Calculated properties

1. monolayer SnS in the SnS-type structure, at +2% strain along the armchair axis with the other axis held, uniform polarization reversal at fixed lattice, s is the path length over all atoms: r2SCAN+rVV10 (remark: not checked against measurements) energy relative to the start at s = 0.15 Å 27.9 meV per 4-atom cell, energy relative to the start at s = 0.32 Å 100.2 meV per 4-atom cell, energy relative to the start at s = 0.49 Å 131.1 meV per 4-atom cell, energy relative to the start at s = 0.67 Å 107.1 meV per 4-atom cell, energy relative to the start at s = 0.85 Å 89.2 meV per 4-atom cell